YNbO₄ in #115 was studied in PBE, where its direction-averaged hole mass mh (harmonic mean) equals 1.428 m₀.
Within mBJ, Ta₂O₅ in #25 is found to have a direction-averaged hole mass mh (harmonic mean) of 2.117 m₀.
Within PBEsol, YScTa2O8 in P2 (remark: doubtful) is found to have a direction-averaged hole mass mh (harmonic mean) of 2.815 m₀.
Within LDA+U, AuSO₃ in #11 (remark: doubtful: the gap is so narrow that the bands may be inverted) is found to have a direction-averaged hole mass mh (harmonic mean) of 1.646 m₀.
Within r2SCAN, CdSn₂O₃ in #12 (+1.2% uniaxial strain along [010]) is found to have a direction-averaged hole mass mh (harmonic mean) of 1.429 m₀, an E(ε) − E(0) of 1.199 meV/atom and a uniaxial stress (tension positive) of 1.807 GPa.
Within PBEsol, SrYbMg₄Sb₄ in #10 (remark: 4f levels left out) is found to have a direction-averaged hole mass mh (harmonic mean) of 0.194 m₀.
Within r2SCAN, W₃MoO₁₂ in #38 (+2.4% uniaxial strain along [010], other dimensions held) (remark: doubtful) is found to have a direction-averaged hole mass mh (harmonic mean) of 1.645 m₀ and an E(ε) − E(0) of 8.014 meV/atom.
hexagonal BN was studied in rVV10 (remark: doubtful), where its direction-averaged hole mass mh (harmonic mean) equals 1.167 m₀.
Within PBE, Sc3InN4 in P21/m is found to have a direction-averaged hole mass mh (harmonic mean) of 0.570 m₀.
Within PBE, SrPbTi₂O₆ in #123 (-3% uniaxial strain along [001], other dimensions held) (remark: doubtful) is found to have a direction-averaged hole mass mh (harmonic mean) of 1.701 m₀.
CuAu-ordered InGaP₂ in #115 was studied in PBE+D3(BJ), where its direction-averaged hole mass mh (harmonic mean) equals 0.167 m₀.
Pb₂HfTiO₆ in #99 was studied in PBEsol, where its direction-averaged hole mass mh (harmonic mean) equals 0.466 m₀ and its total energy with respect to the P4/mmm structure equals -18.29 meV/atom.
Within r2SCAN, Pb₃Zn₂SeTe₄ in #12 is found to have a direction-averaged hole mass mh (harmonic mean) of 0.414 m₀.
rutile TiO₂ in #136 was studied in PBEsol, where its direction-averaged hole mass mh (harmonic mean) equals 3.613 m₀. When TiO2 (anatase, I41/amd) is measured, the hole mass is 0.8 m_e (298 K).
Cs₂LiVO₄ in #36 (+2% biaxial strain in the (001) plane) was studied in PBE+U (remark: doubtful), where its direction-averaged hole mass mh (harmonic mean) equals 7.468 m₀.
Mg₂Cd₂SeTe₃ in #42 was studied in WC, where its direction-averaged hole mass mh (harmonic mean) equals 0.298 m₀.